Relaxed structures from a DFT study of interstitial H at the P core of the perfect 60° dislocation in InP (F-43m)

They can include metastable forms and reference structures, such as a clean host or a free molecule. Learned potentials proposed many of the starting structures, and made any amorphous part.

The defect in the dipole's cell (HIn288P288, charge +3), relaxed in r2SCAN:
577
Lattice="19.6787 -20.5315 -0.9592 23.5939 20.5315 0.4259 0 0 16.707" pbc="T T T"
P 11.495 -0.814 -0.168
P 23.932 -3.847 -0.066
In 19.062 -2.97 -0.075
In 26.348 -2.992 -0.056
P 16.714 -3.88 0.03
P 21.713 -7.254 0.118
P 29.092 -7.19 0.138
In 24.122 -6.408 0.088
P 31.576 -3.57 0.094
P 21.509 -17.531 0.211
In 23.963 -16.65 0.204
P 24.134 -14.086 0.224
In 26.58 -13.251 0.231
P 26.643 -10.668 0.192
In 21.781 -9.816 0.198
In 29.079 -9.801 0.219
In 16.913 -6.425 0.2
In 31.519 -6.226 0.193
In 16.803 -16.685 0.269
P 16.951 -14.131 0.337
In 19.344 -13.241 0.261
P 19.381 -10.684 0.259
In 14.628 -9.862 0.393
P 14.556 -7.329 0.398
In 12.074 -3.278 0.405
In 34.202 -2.896 0.41
P 12.246 -10.716 0.535
In 9.816 -6.646 0.638
P 42.135 -0.465 0.585
In 37.467 0.432 0.617
P 34.998 -0.418 0.699
P 7.402 -7.342 0.763
P 9.771 -4.147 0.799
P 37.999 2.954 0.771
In 5.357 -2.938 0.931
In 33.45 4.062 0.944
In 35.858 7.297 0.891
P 33.441 6.568 1.007
P 6.014 -0.436 1.135
H 11.297 -0.309 1.145
In 1.307 0.47 1.107
P 31.092 3.182 1.076
In 31.012 10.671 1.106
In 8.488 0.413 1.192
P 9.205 2.898 1.196
In 28.659 7.346 1.179
P 28.615 9.871 1.209
In 11.792 3.647 1.317
P 11.77 6.271 1.266
P 26.31 6.418 1.308
In 14.192 7.22 1.329
P 14.208 9.83 1.261
P 21.486 9.813 1.344
In 16.646 10.675 1.328
In 23.883 10.691 1.308
P 23.952 13.25 1.346
P 16.727 13.257 1.329
In 26.343 14.151 1.297
In 26.451 3.873 1.364
P 19.117 6.391 1.387
In 21.522 7.252 1.374
In 19.172 14.093 1.368
P 19.402 16.656 1.437
P 26.547 16.704 1.396
In 21.857 17.545 1.439
P 14.907 -0.535 1.51
P 16.861 2.963 1.454
P 24.108 2.956 1.475
In 19.274 3.83 1.48
In 17.276 0.418 1.632
P 22.16 -0.463 1.725
P 29.319 -0.423 1.717
In 24.53 0.424 1.715
P 20.28 -3.847 2.034
In 22.669 -2.989 1.998
In 31.422 0.853 2.023
P 27.679 -3.805 2.068
In 15.509 -3.008 2.091
In 30.122 -2.898 2.119
P 25.375 -7.243 2.189
In 20.494 -6.401 2.2
In 27.8 -6.382 2.208
P 17.932 -17.573 2.35
In 20.348 -16.658 2.305
P 20.522 -14.1 2.346
In 22.938 -13.229 2.313
P 22.992 -10.664 2.288
P 30.277 -10.719 2.322
In 25.415 -9.817 2.273
P 18.112 -7.274 2.29
P 32.731 -7.161 2.306
In 15.807 -13.242 2.435
In 18.194 -9.825 2.351
P 15.813 -10.702 2.471
In 13.371 -6.506 2.503
In 35.203 -6.39 2.455
P 13.233 -3.974 2.516
P 35.391 -3.811 2.507
In 11.051 -9.918 2.639
In 37.906 -2.995 2.569
P 11.017 -7.406 2.71
P 38.562 -0.487 2.7
In 41.01 0.429 2.679
In 34.046 0.677 2.829
In 6.282 -6.448 2.871
In 8.771 -3.173 2.927
In 36.947 3.917 2.871
P 6.376 -3.91 3.003
P 34.556 3.16 3.012
P 37.014 6.445 2.966
In 32.259 7.37 3.11
P 2.443 -0.425 3.19
In 4.901 0.478 3.235
In 29.919 4.045 3.176
P 32.219 9.884 3.18
P 9.527 -0.73 3.274
P 5.472 3 3.251
In 7.979 3.809 3.283
P 8.101 6.387 3.283
P 29.868 6.554 3.255
In 10.563 7.199 3.344
In 13.005 10.749 3.335
In 27.443 10.722 3.31
P 13.145 2.861 3.415
P 15.455 6.38 3.432
In 25.114 7.277 3.4
P 17.863 9.814 3.422
P 25.067 9.828 3.391
In 20.283 10.668 3.433
P 27.48 13.262 3.373
In 22.779 14.113 3.442
In 13.605 0.301 3.517
P 27.647 3.007 3.458
In 15.567 3.802 3.513
P 22.735 6.393 3.465
In 17.88 7.241 3.466
P 20.365 13.233 3.454
P 23.012 16.671 3.52
In 25.429 17.591 3.495
P 20.518 2.966 3.587
In 22.901 3.839 3.552
P 18.537 -0.453 3.763
P 25.759 -0.473 3.836
In 20.92 0.426 3.778
In 28.08 0.495 3.768
P 23.933 -3.846 4.112
In 19.057 -2.971 4.1
In 26.349 -2.991 4.121
P 16.706 -3.873 4.205
P 21.714 -7.254 4.296
P 29.091 -7.189 4.315
In 24.123 -6.408 4.265
P 31.576 -3.57 4.27
P 21.511 -17.532 4.387
In 16.803 -16.685 4.445
In 23.966 -16.651 4.383
P 24.135 -14.087 4.401
In 26.581 -13.253 4.409
In 19.344 -13.241 4.439
P 19.381 -10.683 4.436
P 26.643 -10.668 4.369
In 21.782 -9.816 4.375
In 29.078 -9.8 4.397
In 16.913 -6.418 4.376
In 31.519 -6.226 4.371
P 11.43 -0.631 4.395
P 16.951 -14.13 4.514
In 14.629 -9.86 4.57
P 14.559 -7.327 4.579
In 12.058 -3.083 4.614
In 34.201 -2.896 4.587
P 12.247 -10.714 4.712
In 9.826 -6.622 4.816
P 42.139 -0.466 4.761
In 37.466 0.432 4.794
P 7.412 -7.333 4.942
P 34.997 -0.417 4.876
P 37.999 2.954 4.948
P 9.805 -4.13 4.983
In 5.355 -2.931 5.109
In 33.45 4.063 5.121
In 35.858 7.299 5.067
P 33.442 6.569 5.183
P 6.045 -0.446 5.312
In 8.564 0.405 5.338
In 1.313 0.467 5.283
P 31.092 3.182 5.253
In 31.016 10.68 5.284
P 9.213 2.908 5.372
P 11.773 6.264 5.441
In 28.661 7.35 5.356
P 14.209 9.83 5.437
P 28.619 9.875 5.386
In 11.793 3.628 5.476
In 26.452 3.875 5.541
P 26.311 6.42 5.485
In 14.189 7.219 5.505
P 21.487 9.813 5.521
In 16.646 10.675 5.505
In 23.884 10.691 5.485
P 23.952 13.249 5.523
P 16.727 13.257 5.506
In 19.172 14.093 5.544
In 26.343 14.15 5.474
P 16.861 2.963 5.631
P 19.117 6.392 5.564
In 21.522 7.252 5.551
P 19.403 16.656 5.613
P 26.548 16.701 5.572
In 21.858 17.545 5.615
P 14.933 -0.538 5.684
P 24.108 2.957 5.653
In 19.272 3.831 5.657
In 17.284 0.421 5.817
P 22.159 -0.462 5.901
P 29.32 -0.423 5.894
In 24.53 0.424 5.891
P 20.279 -3.846 6.209
P 27.679 -3.804 6.246
In 22.668 -2.988 6.174
In 31.422 0.854 6.201
In 15.504 -3.002 6.277
In 30.122 -2.898 6.296
In 25.415 -9.817 6.449
P 25.376 -7.243 6.366
In 20.494 -6.4 6.377
In 27.8 -6.382 6.386
P 17.933 -17.573 6.526
In 20.349 -16.658 6.48
P 20.523 -14.1 6.522
In 22.939 -13.229 6.489
P 22.993 -10.664 6.465
P 30.278 -10.721 6.498
In 18.194 -9.823 6.527
P 18.112 -7.271 6.466
P 32.731 -7.162 6.483
In 15.807 -13.242 6.611
P 15.813 -10.702 6.647
In 35.203 -6.39 6.631
In 13.365 -6.49 6.674
P 13.221 -3.966 6.674
P 35.391 -3.811 6.683
In 37.906 -2.995 6.744
In 11.05 -9.915 6.816
P 11.017 -7.404 6.887
P 38.562 -0.487 6.875
In 41.011 0.429 6.853
In 6.283 -6.445 7.047
In 34.046 0.677 7.006
In 36.947 3.918 7.048
In 8.77 -3.169 7.095
P 37.014 6.445 7.142
P 6.375 -3.909 7.179
P 34.556 3.16 7.189
In 32.259 7.371 7.286
P 2.45 -0.427 7.366
In 4.916 0.468 7.399
P 5.475 2.995 7.426
In 29.919 4.046 7.353
P 29.868 6.555 7.432
P 32.22 9.885 7.356
P 9.523 -0.73 7.453
In 7.982 3.804 7.457
P 8.103 6.385 7.46
In 10.566 7.195 7.516
In 13.005 10.748 7.511
In 27.444 10.722 7.486
In 13.57 0.289 7.647
P 13.14 2.856 7.583
P 27.648 3.008 7.635
P 15.453 6.376 7.608
P 22.735 6.394 7.642
In 17.877 7.239 7.643
In 25.115 7.278 7.577
P 17.863 9.812 7.598
P 25.067 9.828 7.567
In 20.282 10.667 7.61
P 20.364 13.233 7.63
P 27.481 13.262 7.55
In 22.779 14.112 7.618
In 15.559 3.796 7.688
In 22.901 3.84 7.729
P 23.012 16.671 7.696
In 25.429 17.59 7.67
P 20.517 2.967 7.764
P 18.544 -0.452 7.945
In 28.08 0.495 7.945
P 25.759 -0.472 8.013
In 20.924 0.426 7.958
P 23.932 -3.846 8.288
In 19.057 -2.971 8.277
In 26.348 -2.991 8.297
In 24.123 -6.408 8.442
P 16.707 -3.875 8.384
P 31.576 -3.57 8.447
P 26.644 -10.669 8.545
P 21.714 -7.253 8.472
P 29.092 -7.19 8.492
In 31.519 -6.226 8.547
P 21.511 -17.533 8.563
In 16.804 -16.686 8.621
In 23.966 -16.653 8.554
P 24.136 -14.088 8.577
In 26.581 -13.253 8.583
In 19.345 -13.241 8.615
P 19.381 -10.683 8.612
In 21.782 -9.815 8.551
In 29.079 -9.802 8.573
In 16.913 -6.418 8.553
P 11.418 -0.638 8.576
P 16.952 -14.132 8.689
In 14.628 -9.857 8.744
P 14.556 -7.325 8.748
In 12.062 -3.088 8.778
In 34.202 -2.896 8.764
P 12.247 -10.715 8.888
P 42.137 -0.466 8.936
In 9.824 -6.62 8.991
In 37.467 0.432 8.97
P 7.411 -7.334 9.118
P 34.998 -0.418 9.052
P 37.999 2.953 9.124
P 9.803 -4.129 9.156
In 35.859 7.299 9.243
In 5.353 -2.932 9.284
In 33.45 4.063 9.298
P 31.092 3.182 9.429
P 33.442 6.569 9.359
P 6.043 -0.448 9.492
In 8.568 0.395 9.516
In 1.312 0.467 9.453
P 9.211 2.902 9.55
In 28.661 7.349 9.533
In 31.016 10.679 9.46
In 11.789 3.624 9.644
P 11.773 6.261 9.616
P 14.208 9.828 9.614
P 28.619 9.875 9.563
In 26.342 14.15 9.65
In 26.452 3.875 9.718
P 19.115 6.39 9.74
P 26.311 6.42 9.662
In 14.188 7.216 9.679
In 21.52 7.251 9.727
P 21.485 9.812 9.697
In 16.645 10.674 9.681
In 23.882 10.69 9.662
P 23.951 13.249 9.699
P 16.726 13.256 9.682
In 19.171 14.092 9.72
P 26.545 16.7 9.749
P 14.92 -0.543 9.845
P 16.857 2.96 9.806
P 24.108 2.957 9.83
In 19.269 3.828 9.834
P 19.402 16.656 9.789
In 21.856 17.545 9.79
In 17.269 0.415 9.989
P 22.163 -0.462 10.079
P 29.319 -0.423 10.07
In 24.532 0.424 10.068
P 20.279 -3.847 10.385
P 27.679 -3.805 10.422
In 22.669 -2.989 10.351
In 31.422 0.853 10.377
P 25.375 -7.243 10.543
In 15.502 -2.997 10.451
In 30.122 -2.898 10.473
P 22.992 -10.664 10.641
In 25.415 -9.817 10.626
P 18.112 -7.272 10.642
In 20.495 -6.4 10.553
In 27.8 -6.382 10.562
P 17.932 -17.573 10.703
In 20.349 -16.659 10.655
P 20.522 -14.101 10.698
In 22.939 -13.229 10.664
P 30.278 -10.723 10.675
In 18.194 -9.823 10.704
P 32.731 -7.162 10.659
In 15.808 -13.244 10.786
P 15.814 -10.705 10.819
In 13.365 -6.498 10.846
In 35.203 -6.39 10.808
P 13.223 -3.975 10.841
P 35.392 -3.811 10.86
In 37.907 -2.995 10.921
In 11.05 -9.918 10.991
In 41.011 0.429 11.029
P 11.015 -7.407 11.061
P 38.562 -0.487 11.052
In 6.281 -6.448 11.222
In 34.046 0.677 11.182
In 36.947 3.917 11.224
In 8.766 -3.173 11.267
P 37.014 6.444 11.318
P 6.371 -3.911 11.354
P 34.556 3.159 11.365
P 2.44 -0.427 11.541
In 29.919 4.045 11.53
In 32.259 7.369 11.463
P 32.219 9.883 11.533
P 9.522 -0.735 11.642
In 4.901 0.471 11.564
P 5.472 2.995 11.602
In 7.979 3.807 11.627
P 8.102 6.386 11.637
P 29.868 6.554 11.608
In 10.566 7.192 11.69
P 25.066 9.828 11.744
In 13.005 10.747 11.686
In 27.443 10.721 11.663
P 27.479 13.261 11.727
In 13.551 0.28 11.804
P 13.137 2.85 11.755
P 27.647 3.007 11.812
P 15.451 6.373 11.783
P 22.734 6.393 11.818
In 17.875 7.237 11.819
In 25.114 7.277 11.753
P 17.861 9.811 11.775
In 20.281 10.666 11.786
P 20.363 13.232 11.806
In 22.777 14.112 11.794
In 25.423 17.59 11.844
P 20.516 2.966 11.94
In 15.557 3.792 11.862
In 22.9 3.839 11.906
P 23.007 16.67 11.872
P 18.546 -0.455 12.113
In 20.924 0.426 12.133
In 28.08 0.495 12.122
P 25.759 -0.473 12.191
P 23.932 -3.846 12.465
In 19.056 -2.973 12.453
In 26.348 -2.991 12.474
P 21.713 -7.254 12.649
In 24.122 -6.408 12.619
P 16.705 -3.875 12.559
P 31.576 -3.57 12.624
P 21.51 -17.532 12.74
In 23.964 -16.65 12.729
P 26.643 -10.669 12.722
In 21.781 -9.816 12.728
In 29.079 -9.802 12.749
P 29.092 -7.19 12.668
In 16.913 -6.418 12.729
In 31.519 -6.226 12.724
In 16.803 -16.685 12.798
P 24.135 -14.087 12.753
In 26.58 -13.253 12.759
In 19.344 -13.242 12.791
P 19.381 -10.684 12.789
P 11.418 -0.65 12.769
P 16.951 -14.13 12.867
In 14.63 -9.87 12.918
P 14.562 -7.338 12.914
In 12.064 -3.103 12.936
In 34.202 -2.896 12.94
P 12.246 -10.717 13.064
P 42.135 -0.466 13.114
In 37.467 0.432 13.147
In 9.823 -6.63 13.166
P 34.997 -0.418 13.229
P 7.409 -7.337 13.293
P 9.806 -4.137 13.323
P 37.999 2.954 13.301
In 35.858 7.297 13.42
In 5.342 -2.934 13.453
In 33.45 4.061 13.474
P 33.441 6.567 13.536
In 1.308 0.468 13.631
P 31.092 3.18 13.606
In 31.015 10.675 13.636
P 6.014 -0.445 13.666
In 8.518 0.407 13.658
P 9.201 2.9 13.726
In 28.66 7.348 13.709
P 28.617 9.873 13.739
In 11.782 3.616 13.808
P 11.771 6.255 13.794
P 26.31 6.419 13.838
P 14.208 9.827 13.79
In 23.881 10.69 13.838
In 26.339 14.149 13.825
In 26.451 3.874 13.894
P 19.115 6.39 13.916
In 14.187 7.216 13.852
In 21.52 7.25 13.904
P 21.485 9.812 13.874
In 16.645 10.673 13.857
P 23.949 13.248 13.875
P 16.726 13.256 13.859
In 19.171 14.092 13.897
P 26.537 16.7 13.924
P 14.925 -0.549 14.015
P 16.856 2.956 13.982
P 24.108 2.956 14.006
In 19.268 3.828 14.009
P 19.402 16.656 13.966
In 21.857 17.545 13.968
P 29.319 -0.424 14.247
In 17.279 0.409 14.157
In 24.53 0.424 14.245
P 22.16 -0.463 14.256
In 22.668 -2.989 14.527
P 20.279 -3.847 14.562
P 27.679 -3.805 14.599
In 15.514 -3.002 14.636
In 30.122 -2.898 14.65
In 31.422 0.852 14.554
P 25.375 -7.243 14.719
In 20.494 -6.401 14.731
In 27.8 -6.383 14.739
In 20.348 -16.658 14.833
In 22.938 -13.229 14.842
P 22.992 -10.664 14.818
In 25.415 -9.817 14.802
P 18.111 -7.274 14.819
P 32.731 -7.163 14.836
P 17.932 -17.573 14.88
P 20.522 -14.101 14.875
P 30.277 -10.723 14.851
In 18.193 -9.825 14.88
In 15.807 -13.243 14.965
P 15.812 -10.703 15
In 13.373 -6.53 15.014
In 35.203 -6.39 14.985
P 13.239 -4.007 14.989
P 35.391 -3.812 15.037
In 37.906 -2.995 15.099
In 11.048 -9.923 15.169
P 11.014 -7.412 15.238
P 38.562 -0.487 15.229
In 41.01 0.429 15.208
In 6.275 -6.457 15.397
In 8.752 -3.213 15.429
In 34.046 0.677 15.359
In 36.947 3.917 15.401
P 6.355 -3.917 15.526
P 34.556 3.159 15.542
P 37.014 6.444 15.495
In 32.258 7.367 15.64
P 2.436 -0.425 15.721
In 4.89 0.482 15.742
In 29.919 4.044 15.706
P 32.217 9.88 15.709
P 9.419 -0.736 15.811
P 5.468 3.001 15.78
In 7.976 3.806 15.807
P 8.1 6.385 15.815
P 29.867 6.552 15.785
In 27.441 10.718 15.839
P 13.138 2.891 15.949
In 10.563 7.193 15.864
In 25.113 7.276 15.93
P 25.064 9.827 15.92
In 13.005 10.747 15.863
P 27.474 13.258 15.903
In 13.73 0.394 16.016
P 27.647 3.006 15.988
In 15.58 3.815 16.043
P 15.454 6.387 15.961
P 22.734 6.393 15.995
In 17.882 7.243 15.996
P 17.863 9.815 15.952
In 20.283 10.668 15.963
P 20.364 13.233 15.984
In 22.778 14.113 15.972
In 25.426 17.59 16.024
P 20.517 2.966 16.116
In 22.9 3.839 16.082
P 23.01 16.671 16.051
P 18.541 -0.455 16.293
In 20.921 0.426 16.311
In 28.079 0.494 16.299
P 25.759 -0.473 16.367
